Computed values

DFT-HSE06 predicts that La2Cu2O2TeSe (P4mm) has a calculated band gap of 2.34 eV.
DFT-HSE06 gives C₁₀H₂₃N₂O₂PS₂ (P-1, no. 2) a calculated band gap of 4.81 eV.